Simulation summary

r2SCAN+rVV10 predicts that SrYSb (strontium yttrium antimonide) (space group I4/mmm, No. 139) (remark: metallic, and in good metals electrons carry most of the heat) has a bulk-to-shear modulus ratio of 1.60, a speed of sound (longitudinal) of 3.93 km/s, a transverse acoustic velocity of 2.30 km/s, an average acoustic velocity of 2.55 km/s, a Debye temperature TD of 236 K and a κ_min of 0.46 W/m-K.

r2SCAN+rVV10 gives C10H8Br4Cu2S8 (space group P21/c, No. 14) a calculated band gap Eg of 0.00 eV.

r2SCAN+rVV10 predicts that CuAuI2 (copper gold iodide) (space group Pm, No. 6) has a hole density-of-states effective mass of 0.89 m_0, a VB effective density of states at 300 K of 2.1e+19 per cm³ and an energy offset between the first and second valence bands of 0.86 eV.

r2SCAN gives BaSrAgZn intermetallic (space group Amm2, No. 38) an average Bader volume per Ba atom of 34.3 Å^3, an average Bader volume per Sr atom of 25.8 Å^3, an average Bader volume per Ag atom of 40.9 Å^3 and an average Bader volume per Zn atom of 35.4 Å^3.

r2SCAN+rVV10 predicts that Rb3NaCe3Se8 (rubidium sodium cerium selenide) (space group R-3m, No. 166) has a mh (∥ ab) of 2.9 m_0 and a hole effective mass along [001] of 6.9 m_0.

r2SCAN gives ScHfPt4Al2 intermetallic (space group P-6m2, No. 187) a ΔEf of -1.24 eV per atom.

r2SCAN predicts that Ru2CaGeAs (space group I4mm, No. 107) has a G-modulus of 61.5 GPa, a Young's modulus of 156 GPa, a Poisson's coefficient ν of 0.27, a crystallographic density Dx of 7.20 g/cm3, a K of 112 GPa and a universal anisotropy index A^U of 0.38.

r2SCAN predicts that Hf4AlC2Bi (space group P-6m2) has a DOS at the Fermi level of 0.26 per eV per atom.